r2SCAN meta-GGA gives tetragonal Ag2 Ni1 Y2 (I4/mmm) a formation energy of -0.29 eV/atom. r2SCAN meta-GGA gives orthorhombic Nb2 O4 Sr1 (Pmmn) a formation energy of -2.89 eV/atom. r2SCAN meta-GGA gives La2Ta2C3 (C2/m) a formation energy of -0.41 eV/atom. HSE06 hybrid DFT predicts that monoclinic Ba4 O7 (C2/m) has a formation energy of -2.03 eV/atom. r²SCAN+rVV10 predicts that SrTa2N4 (Pnma) has a formation energy of -1.40 eV/atom. r²SCAN+rVV10 gives tetragonal BaO (barium oxide) (P4/nmm) a formation energy of -2.73 eV/atom. As measured, BaO (Fm-3m) has a formation enthalpy of -553.5 kJ/mol. HSE06 hybrid DFT gives tetragonal Ga1 Hg2 Na1 Se4 (I-4) a formation energy of -0.62 eV/atom. r2SCAN meta-GGA gives Mg3Ni5Pt (P6322) a formation energy of -0.28 eV/atom.